compound, symmetry, functional, band gap E_g including spin-orbit coupling (r2SCAN) [eV]
Br₄KSb, "C2/c, no. 15", r2SCAN with spin–orbit coupling, 2.89
Mg2SbH, P21/m, r2SCAN with spin–orbit coupling, 2.02
C₈H₁₁N₃O₄Zn, "P-1, no. 2", r2SCAN with spin–orbit coupling, 3.31
As₄Ba₃Ge₂, "C2/c, no. 15", r2SCAN with spin–orbit coupling, 0.10
NaNpO₆Pt, "P-31c, no. 163", r2SCAN with spin–orbit coupling, 0.37
AgHfInTe₃, "Cmcm, no. 63", r2SCAN with spin–orbit coupling, 0.09
BaN₃W, "P1, no. 1", r2SCAN with spin–orbit coupling, 1.59
ordered Cs₀.₅Rb₁.₅AgAs, "Pm, no. 6", r2SCAN with spin–orbit coupling, 1.33
Cl₄CsLiPb, "P2₁/m, no. 11", r2SCAN with spin–orbit coupling, 3.74
Br₂Cl₄Fr₂Po, "I4/mmm, no. 139", r2SCAN with spin–orbit coupling, 2.17
Pt₂ScSn₂Ta, "Pmn2₁, no. 31", r2SCAN with spin–orbit coupling, 0.71
Na2CdSnBr6, R3, r2SCAN with spin–orbit coupling, 2.56
CsAg2BiS3, P21/c, r2SCAN with spin–orbit coupling, 0.90
F₆MgNaRh, "P-31c, no. 163", r2SCAN with spin–orbit coupling, 2.74
KNb₃O₁₂Te₂, "Pbcm, no. 57", r2SCAN with spin–orbit coupling, 2.96
Cs₂F₆RbSc, "Fm-3m, no. 225", r2SCAN with spin–orbit coupling, 7.60